Computed values

r2SCAN+rVV10 run on hydrogen-passivated germanium (111) surface, neutral S atom on Ge's site, periodic surface cell, 1.25 nm² finished: mean length of the S atom's bonds to the host (in the eighth atomic layer) = 2.38 Å, mean host–S bond length for substitutional S in the top atomic layer, minus that site's H = 2.41 Å